FeNi2Zn (#47)
functional: r2SCAN
free-carrier plasma frequency: 6.49 eV
rms electron group velocity at EF: 6.01 ×10⁵ m/s
ρλ: 8.10 ×10⁻¹⁶ Ω m²
ħω_p,min: 5.80 eV
ħω_p (max): 7.06 eV
resistivity–mean free path product along the best axis: 6.76 ×10⁻¹⁶ Ω m²

MgPdAgAu (#216)
functional: r2SCAN
free-carrier plasma frequency: 7.89 eV
rms electron group velocity at EF: 11.4 ×10⁵ m/s
ρλ: 9.15 ×10⁻¹⁶ Ω m²

Fe4Pd15Ag (#123)
functional: r2SCAN
free-carrier plasma frequency: 5.16 eV
rms electron group velocity at EF: 4.90 ×10⁵ m/s
ρλ: 12.2 ×10⁻¹⁶ Ω m²
ħω_p,min: 4.98 eV
ħω_p (max): 5.24 eV
resistivity–mean free path product along the best axis: 11.2 ×10⁻¹⁶ Ω m²

Ni3ZnB (#194)
functional: r2SCAN
free-carrier plasma frequency: 4.40 eV
rms electron group velocity at EF: 3.72 ×10⁵ m/s
ρλ: 10.1 ×10⁻¹⁶ Ω m²
ħω_p,min: 3.75 eV
ħω_p (max): 5.48 eV
resistivity–mean free path product along the best axis: 7.07 ×10⁻¹⁶ Ω m²

Sc4Co4Ga (#12)
functional: r2SCAN
free-carrier plasma frequency: 1.69 eV
rms electron group velocity at EF: 1.59 ×10⁵ m/s
ρλ: 30.2 ×10⁻¹⁶ Ω m²
ħω_p,min: 1.43 eV
ħω_p (max): 1.92 eV
resistivity–mean free path product along the best axis: 24.9 ×10⁻¹⁶ Ω m²

Pd8Si2Te (C2/m)
functional: r2SCAN
free-carrier plasma frequency: 4.48 eV
rms electron group velocity at EF: 6.11 ×10⁵ m/s
ρλ: 15.7 ×10⁻¹⁶ Ω m²
ħω_p,min: 3.74 eV
ħω_p (max): 4.88 eV
resistivity–mean free path product along the best axis: 14.2 ×10⁻¹⁶ Ω m²

Ti5Ga2As (Amm2)
functional: r2SCAN
free-carrier plasma frequency: 1.98 eV
rms electron group velocity at EF: 1.97 ×10⁵ m/s
ρλ: 27.8 ×10⁻¹⁶ Ω m²
ħω_p,min: 1.31 eV
ħω_p (max): 2.67 eV
resistivity–mean free path product along the best axis: 18.1 ×10⁻¹⁶ Ω m²

Ti2NiZn2 (P4/nmm)
functional: r2SCAN
free-carrier plasma frequency: 3.86 eV
rms electron group velocity at EF: 3.88 ×10⁵ m/s
ρλ: 13.7 ×10⁻¹⁶ Ω m²
ħω_p,min: 1.52 eV
ħω_p (max): 4.61 eV
resistivity–mean free path product along the best axis: 9.68 ×10⁻¹⁶ Ω m²

Ba2Ga3Bi2 (#12)
functional: r2SCAN+rVV10
free-carrier plasma frequency: 3.54 eV
rms electron group velocity at EF: 6.87 ×10⁵ m/s
ρλ: 28.4 ×10⁻¹⁶ Ω m²
ħω_p,min: 1.79 eV
ħω_p (max): 4.20 eV
resistivity–mean free path product along the best axis: 19.5 ×10⁻¹⁶ Ω m²

Sc4SBr6 (#55)
functional: r2SCAN+rVV10
free-carrier plasma frequency: 1.94 eV
rms electron group velocity at EF: 3.62 ×10⁵ m/s
ρλ: 51.3 ×10⁻¹⁶ Ω m²
ħω_p,min: 0.13 eV
ħω_p (max): 3.36 eV
resistivity–mean free path product along the best axis: 17.2 ×10⁻¹⁶ Ω m²

Nb2IrGa (#47)
functional: r2SCAN
free-carrier plasma frequency: 5.79 eV
rms electron group velocity at EF: 6.23 ×10⁵ m/s
ρλ: 9.84 ×10⁻¹⁶ Ω m²
ħω_p,min: 5.25 eV
ħω_p (max): 6.18 eV
resistivity–mean free path product along the best axis: 8.67 ×10⁻¹⁶ Ω m²

Ca2Pd9As3 (#15)
functional: r2SCAN
free-carrier plasma frequency: 2.70 eV
rms electron group velocity at EF: 3.10 ×10⁵ m/s
ρλ: 22.6 ×10⁻¹⁶ Ω m²
ħω_p,min: 2.30 eV
ħω_p (max): 3.13 eV
resistivity–mean free path product along the best axis: 17.3 ×10⁻¹⁶ Ω m²